{"compound": "ZrTi3Pb2O4", "space_group": "Amm2, No. 38", "method": "r²SCAN", "calculated band gap [eV]": 0.0}
{"compound": "β-YDS", "system": "-2% biaxial strain in the (001) plane", "method": "MGGAC", "calculated smallest direct gap [eV]": 5.934}
{"compound": "IBrCl2", "space_group": "P-1, No. 2", "system": "at 8 GPa", "method": "LDA", "volume [Å³/atom]": 23}
{"compound": "Sb4Se3", "space_group": "R-3m, No. 166", "method": "r²SCAN+D3(BJ)", "lowest optical phonon at the zone centre (negative if imaginary) [cm⁻¹]": 15.70}
{"compound": "Mg3HgS2Se2", "space_group": "Pmm2", "method": "mBEEF", "volume [Å³/atom]": 25}
{"compound": "SrMgCu2Zn2", "space_group": "P-3m1, No. 164", "method": "HSE12s", "volume [Å³/atom]": 20}
{"compound": "SrCaNI", "space_group": "P6_3mc, No. 186", "method": "PET-OMAD-S (machine-learned potential)", "energy of formation [eV/atom]": -1.3}
{"compound": "GaAlSb2", "space_group": "R3m, No. 160", "system": "+2.4% biaxial strain in the (0001) plane", "method": "r²SCAN", "energy relative to the unstrained cell [meV/atom]": 12.28, "mean in-plane stress, positive in tension [GPa]": 2.732}
{"compound": "LuZr3", "space_group": "P4/mmm, No. 123", "method": "r²SCAN+SOC", "energy of formation [eV/atom]": 0.1}
{"compound": "SrCaPtZn", "space_group": "F-43m, No. 216", "method": "PET-MAD-S 1.6 (machine-learned potential)", "shear modulus (Hill average) [GPa]": 21.45, "Young's modulus (Hill average) [GPa]": 56.16, "elastic constant C11 [GPa]": 75.59, "elastic constant C12 [GPa]": 35.73, "elastic constant C44 [GPa]": 22.53, "Poisson's ratio (Hill average)": 0.309}
{"compound": "Ag2SiTeO6", "space_group": "R3, No. 146", "method": "vdW-DF3-opt1", "calculated smallest direct gap [eV]": 0.380}
{"compound": "NbMn4Al", "space_group": "F-43m, No. 216", "method": "r²SCAN", "volume [Å³/atom]": 16}